First-principles data

| Crystal | System | Functional | Bond length Be-N (the shortest at the defect) [Å] | Bond length Be-N (the 2nd shortest at the defect) [Å] |
|---|---|---|---|---|
| GaN | beryllium at the gallium position adjacent to beryllium in an interstitial position (Be_Ga–Beᵢ), q = +1, point group Cs | HSE06 at r2SCAN's lattice | 1.593 | 1.681 |